First-principles data

rocksalt titanium monocarbide, +0.75% biaxial strain in the (001) plane / GGA-PBEsol / minimum optical phonon frequency ω_min at the Γ point (imaginary modes negative) 519.7 1/cm
PbSiBi2 (R3m) / PET-MAD-S 1.6 (machine-learned potential) / minimum optical phonon frequency ω_min at the Γ point (imaginary modes negative) 24.29 1/cm
GaAlZr10Sb6 (P-31m, no. 162) / PET-MAD-S 1.6 (machine-learned potential) / minimum optical phonon frequency ω_min at the Γ point (imaginary modes negative) 69.18 1/cm
ordered Zr0.5Ti0.5O2 (I-4m2, no. 119), +3% uniaxial strain along [001] / CHGNet 0.3.0 (machine-learned potential) / minimum optical phonon frequency ω_min at the Γ point (imaginary modes negative) -169.9 1/cm
ordered Sn0.5Ge0.5O2 (Cmmm, no. 65), -3% biaxial strain in the (010) plane / rigid-ion Morse (force field) / minimum optical phonon frequency ω_min at the Γ point (imaginary modes negative) 172.2 1/cm
NaSr2SiI (P4mm), +4.5% shear strain between [100] and [001] / PET-MAD-S 1.6 (machine-learned potential) / minimum optical phonon frequency ω_min at the Γ point (imaginary modes negative) 42.50 1/cm
chalcopyrite cadmium silicon arsenide, +4.5% biaxial strain in the (001) plane / PBE+D3(BJ) / minimum optical phonon frequency ω_min at the Γ point (imaginary modes negative) 41.85 1/cm
CsICl2 (caesium dichloroiodide) (R-3m, no. 166), +1.5% shear strain between [0001] and [1-100] / PBE+D3 / minimum optical phonon frequency ω_min at the Γ point (imaginary modes negative) 49.80 1/cm
KLiAu2S2 (Amm2) / PBE+D3(BJ) / minimum optical phonon frequency ω_min at the Γ point (imaginary modes negative) -143.5 1/cm
Al2PtRh (P4/mmm, no. 123) / SevenNet-l3i5 (machine-learned potential) / minimum optical phonon frequency ω_min at the Γ point (imaginary modes negative) 64.75 1/cm
B2NP (P3m1, no. 156) / GFN1-xTB (tight binding) (remark: doubtful: it relaxed to a cell whose proportions differ from the given one's by over 8%) / minimum optical phonon frequency ω_min at the Γ point (imaginary modes negative) -44.96 1/cm
BaAlGe (P-6m2) / r²SCAN (remark: doubtful: the smearing may have much effect on the result) / minimum optical phonon frequency ω_min at the Γ point (imaginary modes negative) 55.77 1/cm